DFT results

| formula | case | functional | remark | mixing energy relative to isostructural TiS<sub>2</sub> and TiSe<sub>2</sub> sheets [meV atom⁻¹] |
|---|---|---|---|---|
| S1 Se3 Ti2 | 2D sheet | DFT-PBE | doubtful: the cell and its end members may not have kept one structure | -3.905 |